Task: estimate the PET-MAD (a learned potential) result for a (101̄1) grain boundary in ruthenium with carbon filling interstice 2 and sulfur replacing the host atom at the open site.
Answer: E_seg per defect 0.0328 eV, grain-boundary energy γGB 0.478 J/m^2 and grain boundary excess volume 1.68 Å

Task: estimate the r2SCAN (VASP) result for oxygen on Ir(111) at +3% strain.
Answer: E_ads(O) at 1/4 ML -1.77 eV, differential O adsorption energy from 1/4 to 1/2 ML -1.46 eV, adsorbate-induced work function change at 1/4 ML 0.13 eV and perpendicular O vibrational frequency at 1/4 ML 412 cm⁻¹

Task: estimate the r²SCAN result for the Mo Σ19(116) GB with interstitial S at site 3.
Answer: E_seg per defect -3.08 eV, grain-boundary energy γGB 0.534 J/m^2, grain boundary excess volume 0.612 Å and grain boundary specific resistivity 1.173 fΩ m²

Task: estimate the r2SCAN (VASP, relaxed) result for Ga hop along O–Al–O (Al for Si⁴⁺, rough Si(001)/SiO₂ interface, q = -1, around site 19, θ(Si–O–Si) = 142°, 132°).
Answer: defect formation energy relative to the atom in c-Si and an equally charged host 0.323 eV and migration barrier height ΔEm 0.368 eV

Q: What does CCSD(T) at the basis limit give for the insertion of Al(CH3) into H3Si-OH?
A: The binding energy Eb of the complex is 26.78 kJ/mol, the ΔE‡_ins is 9.79 kJ/mol and the E(products) − E(reactants) is -167.31 kJ/mol.

Task: estimate the PET-MAD (a learned potential) result for O₂ on O-precovered 1 ML Re/V(110) (3/4 ML O, -3.6% strain).
Answer: activation barrier for dissociation of O₂ 0.00 eV and O₂ dissociative chemisorption energy -5.71 eV

Q: What does r2SCAN (VASP, four layers) give for O/Ni(1 ML)/Zn/Cu(111) (ε = +3%)?
A: The E_ads(O) at 1/4 ML is -2.81 eV, the adsorbate-induced work function change at 1/4 ML is 0.52 eV and the perpendicular O vibrational frequency at 1/4 ML is 481 cm⁻¹.

Q: What does r2SCAN (VASP, relaxed, spin orbit: False) give for the Sn_Si defect at film site 12 of Si/a-Ti₀.₆₂Si₀.₃₈ interface sample 1 (coordination environment: 8 Ti, 1 Si)?
A: The dopant segregation energy referenced to the bulk is 0.99 eV, the ΔΦBn is -0.0157 eV and the excess volume introduced by the dopant is 6.11 Å^3.